We ran HSE06 + spin-orbit coupling on CB electrons in rhombohedral perovskite KNbO₃ and found that its peak relaxation-time-normalized power factor at 300 K with S at least 100 μV K⁻¹ in absolute value is 18 ×10¹⁰ W/(m K² s).
We ran r2SCAN + spin-orbit coupling on CB electrons in Wadsley–Roth Nb₉O₂₁(PO₄) (space group I4̄, no. 82) and found that its (S²σ/τ)_max at T = 300 K is 16 ×10¹⁰ W/(m K² s), its (S²σ/τ)_max at T = 600 K is 20 ×10¹⁰ W/(m K² s) and its (S²σ/τ)_max at T = 900 K is 25 ×10¹⁰ W/(m K² s).